Simulation summary

Task: estimate the PET-OMat-S (machine-learned potential) result for a v_Ga^× center (site 2 of 3) in ordered In0.5Ga0.5As0.5P0.5 (space group Pmm2) (24-atom cell, from the pure elements).
Answer: formation energy 3.55 eV

Task: estimate the DFT-LDA result for a P_N center (next to 2 Nb and 4 Ta) in ordered Ta0.5Nb0.5N (space group Pmm2) (1 in 16).
Answer: substitution energy 3.48 eV